Simulation summary

With CCSD(T)//ωB97X-D3(BJ), we obtain for vapor-phase Sc(NH2)3 splitting into neutral Sc(NH2)2 and NH2 fragments (remark: not checked against measurements) an energy required to break the bond at T = 0 K of 4.44 eV.
Calculations on the gas-phase dissociation SbCl2(NHMe) → SbCl(NHMe) + Cl with CCSD(T)//ωB97X-D3(BJ) (remark: not checked against measurements) yield an energy required to break the bond at T = 0 K of 3.50 eV.